Computed values

Within r2SCAN+D3(BJ), a Br substitutional on S (BrS) (site 2 of 4) in Hf4S4SeTe3 (P3m1) (1 in 12) is found to have a lattice constant a of 3.758 Å, a lattice constant c of 25.32 Å, a mean distance from the doped site to its 3 nearest neighbours of 2.869 Å and a change in volume per atom of 0.751 %.
A (100)-cut slab of Al8Ru (about 13 Å thick ({110} on the underlying cubic axes), with Ga for the outermost Al) was studied in HSE, where its density of states within about 0.2 eV of the Fermi level equals 0.370 states/eV per atom.
The (111) surface plane of Ir3Cr (Pm-3m) (6.5 Å film) was studied in BLYP (remark: doubtful), where its work function equals 4.7 eV.
A Ga substitutional on Mg (GaMg) in Au2MgF8 (P21/c) (1 in 4) was studied in r²SCAN, where its net spin moment of the cell equals 1 μB and its largest spin moment on one atom equals 0.112 μB.
Within HSE, the (010) surface of Ba3Zn2P4 (C2/m) (6.5 Å film) (remark: doubtful: the cells may differ in a second way, such as a distortion that only some of them made, so their differences needn't come from the stated change) is found to have an ionization energy of 2.9 eV.
Within r2SCAN+D3(BJ), neutral antisite S on the Se sublattice (SSe) in Hf2S3Se (P3m1) (24-atom cell) is found to have a mean outward shift of the defect site's first shell of neighbours of -0.023 Å and a largest shift of a host atom of 0.024 Å.
Within GFN1-xTB (tight binding), Al3BAs3P (Cm) is found to have a shear modulus (Hill average) of 37.97 GPa, a Young's modulus (Hill average) of 98.56 GPa, a highest zone-centre vibration of the computed cell of 564.0 cm⁻¹, an energy of mixing from Al3BAs4 and Al3BP4 in the Cm structure of -28.84 meV/atom, a Poisson's ratio (Hill average) of 0.298 and a Vickers hardness (empirical estimate) of 5.733 GPa.
BiSnSc4N2 (P-6m2) was studied in LDA, where its density of states within about 0.4 eV of the Fermi level equals 0.442 states/eV per atom.